First-principles data

MnPt2Ni9, (0001) surface slab, ~12 Å thick ({111} of the parent cubic lattice)
functional: HSE06 hybrid DFT
work function: 4.42 eV

RbK2PtO4 (space group I-4m2), (100) surface, 9.5 Å film
functional: WC
work function: 4.26 eV